Simulation summary

At the LAK on r²SCAN+rVV10 geometries level, iodine-doped 2H-WS₂ (P63/mmc) at a doping concentration of 2.3×10²¹ cm⁻³ (6.25% of S sites) (bulk layered crystal, periodic array of neutral dopants, at the undoped r2SCAN+rVV10 lattice, no spin-orbit coupling) (remark: the same calculation in HSE06 missed its lab check) shows a theoretical change in the band gap on doping (between the host-like band edges) of -0.242 eV.
According to HSE06 on r²SCAN+rVV10 geometries, 2H-phase WSe₂ (P63/mmc) with 2.08% Sb-for-Se substitution (dopant concentration 6.7×10²⁰ cm⁻³) (bulk layered crystal, periodic array of neutral dopants, at the undoped r2SCAN+rVV10 lattice, no spin-orbit coupling) (remark: this method missed its lab check) has a theoretical change in the band gap on doping (between the host-like band edges) of -0.082 eV.
At the LAK on r²SCAN geometries level, Zn₂SnO₄ (P₄₁₂₂) doped with 3.1×10^21 cm^-3 Cl on O sites (6.25% substitution) (periodic array of neutral dopants, site beside 3 Zn and 1 Sn, at the undoped r2SCAN lattice, no spin-orbit coupling) (remark: the same calculation in HSE06 missed its lab check) shows a theoretical change in the band gap on doping (between the host-like band edges) of 0.073 eV.
According to LAK on r²SCAN geometries, bulk GaSb (F-43m) in which 1.56% of the antimony sites are occupied by germanium (impurity density 2.7×10²⁰ cm⁻³) (periodic array of neutral dopants, at the undoped r2SCAN+rVV10 lattice, no spin-orbit coupling) (remark: the same calculation in HSE06 missed its lab check) has a theoretical change in the band gap on doping (between the host-like band edges) of -0.022 eV.
At the r²SCAN on r²SCAN+rVV10 geometries level, 2H-phase MoTe₂ (P63/mmc) with 4.17% Nb-for-Mo substitution (dopant concentration 5.4×10²⁰ cm⁻³) (bulk layered crystal, periodic array of neutral dopants, at the undoped r2SCAN+rVV10 lattice, no spin-orbit coupling) (remark: the same calculation in HSE06 missed its lab check) shows a theoretical change in the band gap on doping (between the host-like band edges) of -0.022 eV.
At the DFT-r2SCAN level, bulk GaSb (F-43m) in which 3.12% of the antimony sites are occupied by silicon (impurity density 5.5×10²⁰ cm⁻³) (periodic array of neutral dopants, at the undoped r2SCAN+rVV10 lattice, no spin-orbit coupling) (remark: the same calculation in HSE06 missed its lab check) shows a theoretical change in the band gap on doping (between the host-like band edges) of 0.000 eV.
According to LAK on r²SCAN geometries, heavily B-doped diamond (Fd-3m, doping concentration 5.5 × 10²¹ cm⁻³, 3.12% of C lattice sites) (periodic array of neutral dopants, at the undoped r2SCAN lattice, no spin-orbit coupling) (remark: the same calculation in HSE06 missed its lab check) has a theoretical change in the band gap on doping (between the host-like band edges) of -0.150 eV.
According to HSE06 on r²SCAN geometries, ZnO (P63mc) with Ti on 6.25% of the Zn sites (2.6×10²¹ cm⁻³) (periodic array of neutral dopants, at the undoped r2SCAN lattice, site symmetry m, no spin-orbit coupling) (remark: this method missed its lab check; another form is close in energy, and other methods may prefer it) has a theoretical change in the band gap on doping (between the host-like band edges) of -0.187 eV.
At the TASK on r²SCAN geometries level, InGaZnO₄ (space group R3m) doped with 1.4×10²¹ cm⁻³ Mn on 11.1% of the In sites (crystal with Ga and Zn in separate layers, periodic array of neutral dopants, at the undoped r2SCAN lattice, no spin-orbit coupling) (remark: not checked against measurements; other states lie between the host-like edges) shows a theoretical change in the band gap on doping (between the host-like band edges) of 0.094 eV.
At the LAK on r²SCAN geometries level, InGaZnO₄ (R3m) doped with niobium to 7.7×10²⁰ atoms/cm³ (6.25% of the indium sites) (crystal with Ga and Zn in separate layers, periodic array of neutral dopants, at the undoped r2SCAN lattice, site symmetry 3m, no spin-orbit coupling) (remark: the same calculation in HSE06 missed its lab check; another form is close in energy, and other methods may prefer it) shows a theoretical change in the band gap on doping (between the host-like band edges) of 0.012 eV.
According to TASK on r²SCAN geometries, bulk ZnTe (F-43m) in which 1.56% of the tellurium sites are occupied by arsenic (impurity density 2.8×10²⁰ cm⁻³) (periodic array of neutral dopants, at the undoped r2SCAN+rVV10 lattice, no spin-orbit coupling) (remark: the same calculation in HSE06 missed its lab check) has a theoretical change in the band gap on doping (between the host-like band edges) of -0.043 eV.
According to LAK on r²SCAN geometries, AlAs (F-43m) with O on 6.25% of the As sites (1.4×10²¹ cm⁻³) (periodic array of neutral dopants, at the undoped r2SCAN lattice, site symmetry 3m, no spin-orbit coupling) (remark: not checked against measurements; other states lie between the host-like edges) has a theoretical change in the band gap on doping (between the host-like band edges) of 0.146 eV.